{"compound": "a-Al2O3 with a surface OH coverage of 7.2 per nm²", "system": "reaction O-H* + MoCl5 → O-MoCl4* + HCl at a full inhibitor layer of pyrrole (bound by pyrrole + OH* → C4H4N* + H2O; 2.7 per nm²), less one molecule per cell,, supercell area of 1.11 nm²", "method": "r2SCAN+rVV10", "remark": "not checked against measurements; an unconfirmed saddle; one patch of a glass that a learned potential made; the slab has a lower form", "saddle-point energy relative to the isolated reactants [eV]": -0.92, "reaction barrier from the adsorbed state [eV]": 0.87, "TS energy on the inhibited surface relative to that on the uninhibited surface, each at its best site [eV]": 0.39}
{"compound": "amorphous MoO3 with an OH density of 4.1 nm⁻², as a model of native Mo oxide", "system": "reaction [C4H9S]* + MoO2Cl2 → Cl* + [C4H9S]MoO2Cl at a full inhibitor layer of butanethiol (bound by BuSH + OH* → C4H9S* + H2O; 4.1 per nm²), less one molecule per cell,, supercell area of 1.46 nm²", "method": "r2SCAN+rVV10", "remark": "not checked against measurements; from a constrained structure, not a true saddle; one patch of a glass that a learned potential made", "saddle-point energy relative to the isolated reactants [eV]": 0.17, "reaction barrier from the adsorbed state [eV]": 1.18}
{"compound": "a-Si3N4 surface bearing 4.3 NH2 groups and 4.3 NH groups per nm²", "system": "reaction [C5H7O2]* + RuCp2 → C5H5* + [C5H7O2]Ru(C5H5) (RuCp2 = bis(cyclopentadienyl)ruthenium) at a full inhibitor layer of acetylacetone (enol) (bound by Hacac + NH2* → C5H7O2* + NH3; 3.4 per nm²), supercell area of 1.16 nm²", "method": "ωB97M-V//r2SCAN+rVV10", "remark": "not checked against measurements; from a constrained structure, not a true saddle; its edge-sharing tetrahedra may be unusually reactive; one patch of a glass that a learned potential made; the slab has a lower form", "saddle-point energy relative to the isolated reactants [eV]": 6.68, "reaction barrier from the adsorbed state [eV]": 7.40}
{"compound": "borophosphosilicate glass (Si28B6P4O75, B:P:Si = 3:2:14)", "system": "reaction Si-O + H2O → Si-OH + H-O of one molecule with one Si-O bond, for one 1.62 Å Si–O bond chosen for its low-energy transition state, attacked Si coordinated by 4 O, leaving O by 2 Si, Si–O–Si angle 144°", "method": "r2SCAN+rVV10", "remark": "barely checked against measurements; the glass is a bond-switching model; probably about 0.2 eV too low, to judge by coupled cluster on molecules", "energy of the activated complex relative to the free gas and the bare glass [eV]": 0.41, "E_TS − E(lowest state of the molecule beside the bond) [eV]": 0.89}
{"compound": "bare TiN(100) surface", "system": "reaction Mo(PhEt)2 → C16H19Mo* + H* (by C-H scission, on the surface's metal atoms; Mo(PhEt)2 = bis(ethylbenzene)molybdenum) at a full inhibitor layer of butanal (bound by butanal → C4H7O* + ½ H2; 5.6 per nm²), less one molecule per cell,, supercell area of 1.78 nm²", "method": "rev-vdW-DF2//r2SCAN+rVV10", "remark": "not checked against measurements; from a constrained structure, not a true saddle", "saddle-point energy relative to the isolated reactants [eV]": 1.85, "reaction barrier from the adsorbed state [eV]": 2.62, "TS energy on the inhibited surface relative to that on the uninhibited surface, each at its best site [eV]": 1.67}
{"compound": "pristine Ru(0001)", "system": "reaction MoOF4 → MoOF3* + F*, supercell area of 1.01 nm²", "method": "RPBE//r2SCAN+rVV10", "remark": "r2SCAN+rVV10 missed its lab check on barriers; a higher saddle may lie on the way", "saddle-point energy relative to the isolated reactants [eV]": -0.15}
{"compound": "pristine Cu(111)", "system": "reaction Ru(EtCp)2 → C14H17Ru* + H* (by C-H scission; Ru(EtCp)2 = bis(ethylcyclopentadienyl)ruthenium) at a full inhibitor layer of pivalic acid (bound by tBuCOOH → C5H9O2* + ½ H2; 3.4 per nm²), less one molecule per cell,, supercell area of 1.48 nm²", "method": "rev-vdW-DF2//r2SCAN+rVV10", "remark": "not checked against measurements; the inhibitors move aside, over an unknown barrier", "saddle-point energy relative to the isolated reactants [eV]": 0.83, "reaction barrier from the adsorbed state [eV]": 1.21, "TS energy on the inhibited surface relative to that on the uninhibited surface, each at its best site [eV]": 0.49, "reaction energy before product desorption, relative to the separated reactants [eV]": 0.13}
{"compound": "a-SiO2 with a surface OH coverage of 4.1 per nm²", "system": "reaction O-H* + SiH3Cl → O-SiH3* + HCl, supercell area of 1.45 nm²", "method": "optB88-vdW//r2SCAN+rVV10", "remark": "r2SCAN+rVV10 missed its lab check on barriers; one patch of a glass that a learned potential made; the reference surface relaxed to a lower form; the slab has a lower form", "saddle-point energy relative to the isolated reactants [eV]": 0.41}
{"compound": "hydroxylated monoclinic HfO2(-111), with 2.3 terminal OH and 2.3 bridging OH per nm²", "system": "reaction O-H* + ZrCl4 → O-ZrCl3* + HCl (first ligand exchange), 1.31 nm² cell", "method": "r2SCAN+rVV10", "remark": "this method missed its lab check on barriers; a lower path may exist", "energy of the transition state above the separated reactants [eV]": -1.88, "ΔE‡_rev (referenced to an intermediate) [eV]": 1.05}
{"compound": "SiN:H (amorphous, H content 20 at.%, model Si44N62H26)", "system": "reaction Si-H + HBr → Si-Br + H2 of one molecule with one Si-H bond, mean value for 3 representative bonds", "method": "r2SCAN+rVV10", "remark": "barely checked against measurements; the glass is a bond-switching model; probably about 0.2 eV too low, to judge by coupled cluster on molecules; many such bonds gave no path", "energy of the activated complex relative to the free gas and the bare glass [eV]": 1.65, "E_TS − E(lowest state of the molecule beside the bond) [eV]": 0.77}
{"compound": "amorphous hydrogenated silicon-rich nitride (SiN:H) with 13 atomic percent hydrogen (simulation cell Si52N56H16)", "system": "reaction Si-Si + H2O → Si-OH + H-Si of one molecule with one Si-Si bond, mean value for 3 representative bonds", "method": "r2SCAN on r2SCAN+rVV10 geometries", "remark": "barely checked against measurements; the glass is a bond-switching model; probably about 0.2 eV too low, to judge by coupled cluster on molecules; many such bonds gave no path; at some sites the attacked bond doesn't fully break", "energy of the activated complex relative to the free gas and the bare glass [eV]": 1.81, "E_TS − E(lowest state of the molecule beside the bond) [eV]": 1.54}
{"compound": "pristine Mo(110)", "system": "reaction Mo(CO)6 → Mo(CO)5* + CO* at a full inhibitor layer of 1,3-dimethylimidazol-2-ylidene (bound by IMe → C5H7N2* + ½ H2; 2.6 per nm²), less one molecule per cell,, supercell area of 1.54 nm²", "method": "optB88-vdW//r2SCAN+rVV10", "remark": "not checked against measurements; from a constrained structure, not a true saddle", "saddle-point energy relative to the isolated reactants [eV]": -4.10, "TS energy on the inhibited surface relative to that on the uninhibited surface, each at its best site [eV]": 0.22}
{"compound": "hydroxylated monoclinic ZrO2 (-111) surface with a bridging OH density of 4.5 nm⁻²", "system": "reaction [C6H5N]H* + Hf(NMe2)4 → [C6H5N]Hf(NMe2)3* + HNMe2 (Hf(NMe2)4 = tetrakis(dimethylamido)hafnium) at a full inhibitor layer of aniline (bound by aniline + OH* → C6H6N* + H2O; 2.3 per nm²), less one molecule per cell,, supercell area of 1.33 nm²", "method": "HSE06-D3(BJ)//r2SCAN+rVV10", "remark": "not checked against measurements; the top may be a constrained point on the way into the layer", "saddle-point energy relative to the isolated reactants [eV]": -1.13}
{"compound": "w-CoO(0001) with a bridging OH density of 5.7 × 10¹⁴ cm⁻² (Co native oxide model)", "system": "reaction [C6H5N]H* + Hf(NMe2)4 → [C6H5N]Hf(NMe2)3* + HNMe2 (Hf(NMe2)4 = tetrakis(dimethylamido)hafnium) at a full inhibitor layer of aniline (bound by aniline + OH* → C6H6N* + H2O; 3.6 per nm²), supercell area of 1.40 nm²", "method": "HSE06-D3(BJ)//r2SCAN+rVV10", "remark": "not checked against measurements", "saddle-point energy relative to the isolated reactants [eV]": 2.02, "reaction barrier from the adsorbed state [eV]": 2.89, "reaction energy before product desorption, relative to the separated reactants [eV]": 1.91, "ΔE_rxn (separated reactants → separated products) [eV]": 1.50}
{"compound": "pristine Co(0001)", "system": "reaction [C5H7O2]* + Hf(NMe2)4 → NMe2* + [C5H7O2]Hf(NMe2)3* (Hf(NMe2)4 = tetrakis(dimethylamido)hafnium) at a full inhibitor layer of acetylacetone (enol) (bound by Hacac → C5H7O2* + ½ H2; 2.7 per nm²), supercell area of 1.47 nm²", "method": "optB88-vdW//r2SCAN+rVV10", "remark": "not checked against measurements; a higher saddle may lie on the way; an unconfirmed saddle", "saddle-point energy relative to the isolated reactants [eV]": 1.41, "reaction barrier from the adsorbed state [eV]": 2.31}
{"compound": "fluorosilicate glass (SiOF) with 7 atomic percent fluorine (model composition Si36F8O68)", "system": "reaction Si-F + H2O → Si-OH + HF of one molecule with one Si-F bond, for one reaction site picked to give a low-energy transition state, where F bonded to 1 Si is displaced from Si bonded to 1 F and 3 O, breaking a 1.59 Å bond", "method": "rev-vdW-DF2 on r2SCAN+rVV10 geometries", "remark": "barely checked against measurements; the glass is a bond-switching model; probably about 0.2 eV too low, to judge by coupled cluster on molecules", "energy of the activated complex relative to the free gas and the bare glass [eV]": 0.65, "E_TS − E(lowest state of the molecule beside the bond) [eV]": 0.96}